| compound | symmetry | method | remark | result |
|---|---|---|---|---|
| In3Al3As5Sb | P3m1 | HSE06 hybrid DFT | doubtful: it includes the strain energy of another functional's geometry | formation energy from the elements -0.41 eV atom⁻¹ |
| Na2BaSrB2O6 | Cm | HSE06 hybrid DFT | - | shortest Ba–neighbor distance in the first coordination shell 2.708 Å; longest Ba bond length in the first coordination shell 3.419 Å |